DFT results

Formula	Functional	Remark	Energy of adsorbed O [eV]
Os$_3$Pd/Os(0001) under −1.5% strain at 25 °C and 1 Pa	VASP (RPBE)	counted from water less hydrogen	-0.17
Pt/Rh(111) (ε = +1%, T = 150 °C, p = 100 Pa)	our DFT code (PBE)	counted from water less hydrogen	1.85
Ir$_3$Ru/Ru(0001) under −1.2% strain at 85 °C and 10000 Pa	VASP (RPBE)	counted from water less hydrogen	0.95
Os/Ir/Ru(0001), 190 °C, 10000 Pa	our DFT code (PBE)	counted from water less hydrogen	-0.22
+2% strained Pt(111) at 100 Pa and 250 °C	VASP (RPBE)	counted from water less hydrogen	1.14
Cu/Ni(111) (ε = +1%, T = 220 °C, p = 100 Pa)	RPBE	counted from water less hydrogen	1.12
+0.5% strained Os(0001) at 10000 Pa and 230 °C	VASP (RPBE)	counted from water less hydrogen	0.04
Au$_3$In overlayer on Ag(111) (250 °C, 1 Pa)	our DFT code (PBE)	counted from water less hydrogen	2.35
Ru3Pt/Ru(0001), 175 °C, 1000 Pa	our DFT code (PBE)	counted from water less hydrogen	-0.11
Pt/Ru(0001) at 180 °C and 10000 Pa	our DFT code (PBE)	counted from water less hydrogen	1.87
Pt/Re(0001) (ε = −2%, T = 25 °C, p = 1 Pa)	our DFT code (PBE)	counted from water less hydrogen	1.97
(0001) surface of ruthenium at 100 Pa and 25 °C	our DFT code (PBE)	counted from water less hydrogen	-0.29
Os/Ru(0001) (ε = +2%, T = 275 °C, p = 10000 Pa)	RPBE	counted from water less hydrogen	-0.21
Pt3Au/Pt(111), 400 °C, 100 Pa	VASP (RPBE)	counted from water less hydrogen	1.22
Cu/Rh(111) at +2% strain, 400 °C, 10000 Pa	our DFT code (PBE)	counted from water less hydrogen	0.62
+1.3% strained Rh(111) at 100 Pa and 100 °C	our DFT code (PBE)	counted from water less hydrogen	0.66
−1% strained Cu(111) at 10000 Pa and 150 °C	our DFT code (PBE)	counted from water less hydrogen	1.02
Os3Re/Os(0001), 160 °C, 100 Pa	VASP (RPBE)	counted from water less hydrogen	-0.31
Rh/Ru(0001) (ε = +1.5%, T = 290 °C, p = 10000 Pa)	RPBE	counted from water less hydrogen	0.75
Ir$_3$Au/Ru(0001) under −1% strain at 130 °C and 10000 Pa	VASP (RPBE)	counted from water less hydrogen	1.05
Rh$_3$Pt/Ru(0001) under −2% strain at 320 °C and 10000 Pa	VASP (RPBE)	counted from water less hydrogen	0.97